Mg3Ni3MnO8 in R-3m | hybrid DFT (HSE06) | calculated least direct gap: 3.68 eV
K2(O2)Cl in I4/mmm | DFT (r2SCAN) | electrons per atom (filled shells, K 3p): 6.0 | band centre from the valence band top (filled shells, K 3p): -13.57 eV | electrons per atom (filled shells, Cl 3p): 5.8 | band centre from the valence band top (filled shells, Cl 3p): -3.01 eV | electrons per atom (filled shells, O 2p): 4.2 | band centre from the valence band top (filled shells, O 2p): -4.29 eV
HfNb8B12 in Immm | DFT (r2SCAN) | colour CIELAB (L*): 77 | colour CIELAB (a*): 0.00 | colour CIELAB (b*): 3 | colour CIELAB (C*): 3
Rb5Te2Cl2 in Cmce | r2SCAN+rVV10 | energy above hull: 73 meV/atom | cohesive energy: 2.89 eV/atom | density: 3.54 g/cm³ | formation energy with spin-orbit coupling: -1.577 eV/atom